Calculated properties

cubic potassium zinc trifluoride / DFT-PBEsol / shear modulus: 36 GPa / Young's modulus: 95 GPa [measured: shear modulus 39.2 GPa (perovskite, 295 K, Hill average of measured single-crystal constants, ultrasonic pulse)]
WB3 in P63/mmc / DFT-r2SCAN / shear modulus: 252 GPa / Young's modulus: 589 GPa
Sn3In4O12 in P-1, No. 2 / DFT-r2SCAN / shear modulus: 69 GPa / Young's modulus: 185 GPa
FeMn4V5 in R-3m, No. 166 / DFT-r2SCAN / shear modulus: 83 GPa / Young's modulus: 191 GPa